Calculated properties

Task: estimate the PET-OMat-S (machine-learned potential) result for B3Co6Ge2Hf3Si (space group Fmm2).
Answer: V/N 12.1 Å^3/atom